Calculated properties

## CdPd5As (P4/mmm)
DFT (r2SCAN) results
remark: without LO-TO splitting
highest optical phonon frequency at Γ: 229 1/cm